Computed values

[r²SCAN] orthorhombic dititanium monoxide (Ti₂O) (Pnnm), on the lattice of Zr2O: avg. NN distance rNN = 2.189 Å, mean distance d_avg of the 3 nearest atoms from the Ti site = 2.269 Å
[r²SCAN] trigonal YScAlN₃ (P3m1), +2.4% uniaxial strain along [1-100], other dimensions held: avg. NN distance rNN = 2.228 Å, shortest bond length from N to its first coordination sphere = 2.153 Å, distance from N to its farthest first-shell neighbor = 2.373 Å
[r²SCAN] orthorhombic Nb₂PdSi₂ (Immm), +1.5% uniaxial strain along [100], other dimensions held: avg. NN distance rNN = 2.505 Å, shortest bond length from Nb to its first coordination sphere = 2.715 Å, distance from Nb to its farthest first-shell neighbor = 3.337 Å
[HSE] Ba2MgH6 (P-3m1), on the lattice of Sr2MgH6: avg. NN distance rNN = 2.052 Å, mean distance d_avg of the 12 nearest atoms from the Ba site = 2.665 Å
[HSE] tetragonal HfPtO₄ (I4₁md), on the lattice of GePtO4: avg. NN distance rNN = 1.897 Å, mean distance d_avg of the 6 nearest atoms from the Hf site = 1.968 Å
[HSE] rhombohedral BFO, +2% biaxial strain in the (10-10) plane, other dimensions held: avg. NN distance rNN = 1.995 Å, shortest bond length from O to its first coordination sphere = 1.944 Å, distance from O to its farthest first-shell neighbor = 2.680 Å
[r²SCAN] orthorhombic VW (Cmme), on the lattice of TaW: avg. NN distance rNN = 2.755 Å, mean distance d_avg of the 14 nearest atoms from the V site = 2.971 Å
[HSE] monoclinic LaAuSO₂ (P2₁), -3.6% biaxial strain in the (001) plane, other dimensions held: avg. NN distance rNN = 2.117 Å, shortest bond length from S to its first coordination sphere = 2.290 Å, distance from S to its farthest first-shell neighbor = 2.290 Å
[r²SCAN+rVV10] Ba3Bi2Se6 (R-3m), on the lattice of Sr3Bi2Se6: avg. NN distance rNN = 3.037 Å, mean distance d_avg of the 6 nearest atoms from the Ba site = 3.163 Å
[r²SCAN] WRuIr2 (P4/mmm), on the lattice of WRuNi2: avg. NN distance rNN = 2.570 Å, mean distance d_avg of the 12 nearest atoms from the Ir site = 2.605 Å
[rVV10] triclinic AlSeH (P1), on the lattice of GaSeH: avg. NN distance rNN = 1.913 Å, mean distance d_avg of the 4 nearest atoms from the Al site = 2.516 Å
[r²SCAN] rhombohedral SrMgInZn (R3m), on the lattice of SrMgAgZn: avg. NN distance rNN = 2.917 Å, mean distance d_avg of the 10 nearest atoms from the In site = 3.129 Å
[r²SCAN+D3(BJ)] trigonal WTi₃SSe₇ (P3m1), on the lattice of WMo3SSe7: avg. NN distance rNN = 2.497 Å, mean distance d_avg of the 6 nearest atoms from the Ti site = 2.497 Å
[r²SCAN] orthorhombic scandium digermanide (ScGe₂) (Cmcm), +2% biaxial strain in the (001) plane, other dimensions held: avg. NN distance rNN = 2.704 Å, shortest bond length from Sc to its first coordination sphere = 2.835 Å, distance from Sc to its farthest first-shell neighbor = 3.131 Å
[HSE] BaSrCdP2 (Cmc21), on the lattice of BaSrZnP2: avg. NN distance rNN = 2.789 Å, mean distance d_avg of the 4 nearest atoms from the Cd site = 2.664 Å
[r²SCAN+D3(BJ)] 4H-SnS2 (P63mc), +2% biaxial strain in the (0001) plane, other dimensions held: avg. NN distance rNN = 2.590 Å, shortest bond length from S to its first coordination sphere = 2.590 Å, distance from S to its farthest first-shell neighbor = 2.591 Å
[HSE] hexagonal BaPbSe₂ (P6₃/mmc), on the lattice of BaCaSe2: avg. NN distance rNN = 3.104 Å, mean distance d_avg of the 6 nearest atoms from the Pb site = 3.069 Å
[r²SCAN+D3(BJ)] monoclinic InGaI₆ (C2), on the lattice of InGaAt6: avg. NN distance rNN = 2.835 Å, mean distance d_avg of the 2 nearest atoms from the I site = 2.884 Å
[r²SCAN] CaBeF4 (I41/a), +5.4% shear strain between [110] and [001]: avg. NN distance rNN = 1.689 Å, shortest bond length from Ca to its first coordination sphere = 2.316 Å, distance from Ca to its farthest first-shell neighbor = 2.464 Å
[HSE] hexagonal SrLiSb (P-6m2), on the lattice of SrLiBi: avg. NN distance rNN = 3.033 Å, mean distance d_avg of the 3 nearest atoms from the Sb site = 2.753 Å
[r²SCAN] cubic La₄N₃ (Pm-3m), on the lattice of Y4N3: avg. NN distance rNN = 2.450 Å, mean radius of the first coordination shell around the lanthanum site = 2.450 Å
[r²SCAN] orthorhombic PdB (Cmcm), on the lattice of NiB: avg. NN distance rNN = 1.922 Å, mean distance d_avg of the 7 nearest atoms from the Pd site = 2.153 Å
[r²SCAN] trigonal MgScTi (P3m1), on the lattice of MgScZr: avg. NN distance rNN = 3.078 Å, mean distance d_avg of the 12 nearest atoms from the Ti site = 3.169 Å
[r²SCAN] orthorhombic Sc₂SiGe (Amm2), +2.25% shear strain between [010] and [001]: avg. NN distance rNN = 2.639 Å, shortest bond length from Ge to its first coordination sphere = 2.514 Å, distance from Ge to its farthest first-shell neighbor = 3.011 Å